First-principles data

Crystal  Symmetry  Functional  Remark  Formation enthalpy [eV/atom]
Cs3NaPd2H4  Amm2  vdW-DF3-opt1  -  -0.26
Na<sub>2</sub>ZnSiSe<sub>4</sub>  I-4  PET-OMAD-S+D3(BJ) (machine-learned potential)  doubtful: it relaxed to a cell whose proportions differ from the given one's by over 8%  -0.75
Ca<sub>3</sub>CrO<sub>6</sub>  R3  RPA@r²SCAN  -  -2.54
ordered NbRhAs<sub>0.75</sub>P<sub>0.25</sub>  Pm  PET-OMat-S (machine-learned potential)  -  -0.68
Zr2Sn3Se10  C2/m  DFT (LDA)  -  -0.76
CuCdAlS3  Cm  DFT (LDA)  doubtful: it includes the strain energy of another functional's geometry  -0.82
Sr2PtPd3Ga4  P-4m2  SCAN  doubtful: it includes the strain energy of another functional's geometry  -0.84
Sn2Sb3O10  C2/m  DFT (LDA)  doubtful: it includes the strain energy of another functional's geometry  -1.63